Computed values

F replacing O in amorphous Al2O3 between ruthenium (0001) electrodes, 2.4 Å from the electrode's outer plane at interface 1, at a site bonded to 2 Al + 1 Ru, 10.5×10¹³ per cm² by LAK (remark: one site in one model; not checked against measurements) → defect formation energy at the electrode Fermi level, referenced to F2 and O2 molecules 0.07 eV
O vacancy in a stack of monoclinic HfO2(001) sandwiched between Ti3AlC(001) electrodes, 4.9 Å from the electrode's outer plane at interface 1, in the monoclinic HfO2, at a site bonded to 3 Hf, 7.5×10¹³ per cm² by LAK (remark: one site in one model; not checked against measurements) → formation energy at the metal gate Fermi level, chemical potential from O2 molecules 6.69 eV, scavenging energy for moving this site's O to an interstitial site inside the electrode (negative = favourable) 2.84 eV, scavenging energy for moving this site's O into an existing C vacancy in the electrode (negative = favourable) 1.53 eV, reaction energy for moving this site's oxygen atom to the nearer interface (negative = exothermic) 1.14 eV
N on O's site in a stack of orthorhombic Hf0.5Zr0.5O2 between TiN(111) electrodes, 1.4 Å from the electrode's outer plane at interface 2, at a site bonded to 2 Hf + 3 Ti, 6.3×10¹³ per cm² by HSE (remark: one site in one model; run without spin; not checked against measurements) → defect formation energy at the electrode Fermi level, referenced to N2 and O2 molecules 1.78 eV
Al on Ti's site in a stack of monoclinic HfO2(001) between TiN(111) electrodes, in the electrode's outer plane at interface 1, at a site bonded to 1 Hf + 3 N + 1 O, 6.3×10¹³ per cm² by r²SCAN (remark: one site in one model; not checked against measurements) → formation energy at the Fermi level of the electrode, with fcc Al and hcp Ti as reservoirs 1.32 eV
V_O in TiN(001)/m-ZrO2(010)/TiN(001) with 5.5×10¹⁴ cm⁻² extra O, 9.7 Å from the electrode's outer plane at interface 2, in the monoclinic ZrO2, at a site bonded to 4 Zr, 9.2×10¹³ per cm² by r²SCAN (remark: one site in one model; not checked against measurements) → formation energy at the metal gate Fermi level, chemical potential from O2 molecules 6.37 eV, ΔE_scav for this O taking an inner N site of the electrode, with the N displaced towards or into the interface, negative if favorable 5.51 eV, scavenging energy for moving this site's O into an existing N vacancy in the electrode (negative = favourable) 1.52 eV, reaction energy for moving this site's oxygen atom to the nearer interface (negative = exothermic) 4.50 eV
O vacancy in a stack of amorphous HfO2 and amorphous SiO2 between TiN(001) electrodes with 1.7 more O per nm², 4.1 Å from the electrode's outer plane at interface 2 (with the amorphous SiO2), in the amorphous SiO2, at a site bonded to 2 Si, 8.6×10¹³ per cm² by r²SCAN (remark: one site in one model; not checked against measurements) → formation energy at the metal gate Fermi level, chemical potential from O2 molecules 5.80 eV, scavenging energy for moving this site's O to an interstitial site inside the electrode (negative = favourable) 7.33 eV, scavenging energy for moving this site's O into an existing N vacancy in the electrode (negative = favourable) 1.22 eV, reaction energy for moving this site's oxygen atom to the nearer interface (negative = exothermic) 3.25 eV
La on Hf's site in a stack of amorphous HfO2 between W(110) electrodes with 6.2 more O per nm², 9.1 Å from the electrode's outer plane at interface 2, in the amorphous HfO2, at a site bonded to 7 O, 8.8×10¹³ per cm² by LAK (remark: one site in one model; includes a wider rearrangement of the stack; not checked against measurements) → E^f(EF = EF,electrode) with μ_La from dhcp La and μ_Hf from hcp Hf -0.99 eV
O vacancy in a stack of orthorhombic Hf0.5Zr0.5O2 between W(001) electrodes, 9.0 Å from the electrode's outer plane at interface 2, in the orthorhombic Hf0.5Zr0.5O2, at a site bonded to 1 Hf + 2 Zr, 7.5×10¹³ per cm² by r²SCAN (remark: one site in one model; a lone defect's would differ; not checked against measurements) → formation energy at the metal gate Fermi level, chemical potential from O2 molecules 6.54 eV, scavenging energy for moving this site's O to an interstitial site inside the electrode (negative = favourable) 6.15 eV, reaction energy for moving this site's oxygen atom to the nearer interface (negative = exothermic) 1.54 eV
O_i in an amorphous-SiO2 stack bounded by Mo(110) electrodes, with 1.8 more O atoms per nm², 7.6 Å from the electrode's outer plane at interface 1, in the amorphous SiO2, 8.9×10¹³ per cm² by LAK (remark: one site in one model; the defect moves or rebonds away from this site; includes another atom's leaving its site; includes a wider rearrangement of the stack; a lone defect's would differ; only one void was searched; not checked against measurements) → formation energy at the metal gate Fermi level, chemical potential from O2 molecules -3.96 eV
oxygen vacancy defect in an amorphous Al2O3 capacitor with top and bottom Pt(111) electrodes, 5.6 Å from the electrode's outer plane at interface 1, in the amorphous Al2O3, at a site bonded to 4 Al, 9.9×10¹³ per cm² by LAK (remark: one site in one model; the defect moves or rebonds away from this site; only metastable here; includes a wider rearrangement of the stack; a lone defect's would differ; run without spin; not checked against measurements) → formation energy at the metal gate Fermi level, chemical potential from O2 molecules 2.19 eV, scavenging energy for moving this site's O to an interstitial site inside the electrode (negative = favourable) 3.07 eV, reaction energy for moving this site's oxygen atom to the nearer interface (negative = exothermic) 1.27 eV
Al replacing Hf in the TaN(001) / a-HfO2 / TaN(001) stack, 8.9 Å from the electrode's outer plane at interface 2, in the amorphous HfO2, at a site bonded to 6 O, 8.0×10¹³ per cm² by HSE (remark: one site in one model; the defect moves or rebonds away from this site; includes a wider rearrangement of the stack; far spins add noise; a hybrid's energy for a metal is a doubtful reference; not checked against measurements) → formation energy at the Fermi level of the electrode, with fcc Al and hcp Hf as reservoirs 0.88 eV
O site occupied by Cl in a stack of amorphous Al2O3 between two TaN(001) contacts with an extra 4.8 O per nm², 2.0 Å from the electrode's outer plane at interface 1, at a site bonded to 2 Al + 1 Ta, 8.0×10¹³ per cm² by LAK (remark: one site in one model; not checked against measurements) → defect formation energy at the electrode Fermi level, referenced to Cl2 and O2 molecules 3.89 eV
interstitial F in a stack of amorphous SiO2 between Ru(0001) electrodes with 1.1 more O per nm², 1.7 Å from the electrode's outer plane at interface 1, 10.5×10¹³ per cm² by LAK (remark: one site in one model; not checked against measurements) → formation energy at the metal gate Fermi level, chemical potential from F2 molecules -3.42 eV
Al on Mo's site in a stack of amorphous Al2O3 between Mo(110) electrodes, in the electrode's outer plane at interface 1, at a site bonded to 3 Al + 10 Mo, 8.9×10¹³ per cm² by LAK (remark: one site in one model; not checked against measurements) → formation energy at the electrode's Fermi level (against fcc Al and bcc Mo) -0.54 eV
O vacancy in a stack of monoclinic HfO2(001) sandwiched between TaC(001) electrodes, 9.0 Å from the electrode's outer plane at interface 1, in the monoclinic HfO2, at a site bonded to 3 Hf, 7.5×10¹³ per cm² by HSE (remark: one site in one model; not checked against measurements) → formation energy at the metal gate Fermi level, chemical potential from O2 molecules 6.46 eV, scavenging energy for moving this site's O to an interstitial site inside the electrode (negative = favourable) 7.94 eV, scavenging energy for moving this site's O into an existing C vacancy in the electrode (negative = favourable) 4.17 eV, reaction energy for moving this site's oxygen atom to the nearer interface (negative = exothermic) 2.84 eV
V_O in a stack of (010) m-HfO2 between Mo(110) electrodes, 4.5 Å from the electrode's outer plane at interface 2, in the monoclinic HfO2, at a site bonded to 3 Hf, 9.4×10¹³ per cm² by HSE (remark: one site in one model; not checked against measurements) → formation energy at the metal gate Fermi level, chemical potential from O2 molecules 5.96 eV, scavenging energy for moving this site's O to an interstitial site inside the electrode (negative = favourable) 5.48 eV, reaction energy for moving this site's oxygen atom to the nearer interface (negative = exothermic) 1.24 eV